Computed values

With HSE06, we obtain for a (112̄0)-oriented Sr₃Ca₅ surface (R3̄m) (6.0 Å thick film) (remark: doubtful: it includes the strain energy of another functional's geometry) a γ_surf of 0.5 J m⁻².
Calculations on a (010)-oriented Ti₄In surface (Immm) (7.8 Å thick film) with r2SCAN yield a γ_surf of 1.9 J m⁻².
With SCAN+rVV10, we obtain for a (010)-oriented RhAsP surface (P2₁/c) (11.8 Å thick film) (remark: doubtful: it includes the strain energy of another functional's geometry) a γ_surf of 1.6 J m⁻².
Calculations on a (112̄0)-oriented AlB₂ surface (P6/mmm) (4.5 Å thick film) with HSE06 (remark: doubtful: it includes the strain energy of another functional's geometry) yield a γ_surf of 2.5 J m⁻².
Calculations on a (100)-oriented Sc₂Pd₂Ga surface (Immm) (4.3 Å thick film) with HSE06 (remark: doubtful: it includes the strain energy of another functional's geometry) yield a γ_surf of 1.5 J m⁻².
Calculations on the (110) surface of CsLiSeO4 (F-43m) (11.5 Å film) with r2SCAN+rVV10 yield a γ_surf of 0.3 J m⁻².
With MACE-MPA-0 (machine-learned potential), we obtain for a (110)-oriented scrutinyite-type SnO₂ surface (11.0 Å thick film) a γ_surf of 1.3 J m⁻².
Calculations on a (100)-oriented RbSrSb surface (P4/nmm) (11.2 Å thick film) with r2SCAN yield a γ_surf of 0.4 J m⁻².
Calculations on the (010) surface of Zr2N2O (C2/m) (4.3 Å film) with r2SCAN+D3(BJ)-ATM yield a γ_surf of 1.3 J m⁻².
Calculations on the (100) surface of Zr3S (I-4) (10.7 Å film) with r2SCAN+SOC (remark: doubtful: it includes the strain energy of another functional's geometry) yield a γ_surf of 1.7 J m⁻².
Calculations on the (11-20) surface of Y2AsSb (P63/mmc) (10.4 Å film) with PET-MAD-S 1.6 (machine-learned potential) yield a γ_surf of 1.2 J m⁻².
Calculations on a (110)-oriented Ti₅Pd surface (P4/mmm) (6.1 Å thick film) with HSE12s (remark: doubtful: it includes the strain energy of another functional's geometry) yield a γ_surf of 1.9 J m⁻².
With r2SCAN+SOC, we obtain for a (001)-oriented La₃GeS₂ surface (Immm) (18.8 Å thick film) a γ_surf of 0.9 J m⁻².
With HSE12, we obtain for a (010)-oriented YIr₂B₂ surface (Fddd) (4.6 Å thick film) (remark: doubtful: it includes the strain energy of another functional's geometry) a γ_surf of 2.1 J m⁻².
With HSE06, we obtain for the (0001) surface of CdO (P63/m) (7.4 Å film) a γ_surf of 0.7 J m⁻². In the lab, CdO (Fm-3m) shows a mean surface energy of 0.5 J/m² (rough surface enthalpy from heat of dissolution of powder, heat of solution calorimetry).
Calculations on the (010) surface of Sr3InAlSi2 (Imm2) (9.5 Å film) with PBEsol yield a γ_surf of 0.8 J m⁻².
With r2SCAN+rVV10, we obtain for a (112̄0)-oriented HgZn₂Se₂Te surface (P3m1) (8.4 Å thick film) a γ_surf of 0.4 J m⁻².
Calculations on a (010)-oriented ZrTiN surface (C2/m) (4.7 Å thick film) with PET-OMat-S (machine-learned potential) yield a γ_surf of 2.0 J m⁻².
Calculations on a (112̄0)-oriented CsYMnBr₆ surface (P312) (7.0 Å thick film) with HSE06 yield a γ_surf of 0.1 J m⁻².
Calculations on a (101)-oriented Ti₄TaAl₅ surface (P4/mmm) (8.3 Å thick film) with HSE06 (remark: doubtful: it includes the strain energy of another functional's geometry) yield a γ_surf of 2.2 J m⁻².
Calculations on a (100)-oriented HfNbAg surface (P4/nmm) (5.1 Å thick film) with HSE06 (remark: doubtful: it includes the strain energy of another functional's geometry) yield a γ_surf of 1.9 J m⁻².
Calculations on a (112̄0)-oriented NiCuAl₂ surface (R3m) (8.2 Å thick film) with EAM (force field) yield a γ_surf of 1.3 J m⁻².
With r2SCAN, we obtain for a (001)-oriented VPtB surface (Cmcm) (7.3 Å thick film) a γ_surf of 2.9 J m⁻².
Calculations on the (100) surface of LiZnPO4 (I-4) (4.7 Å film) with vdW-DF3-opt1 (remark: doubtful: it includes the strain energy of another functional's geometry) yield a γ_surf of 0.8 J m⁻².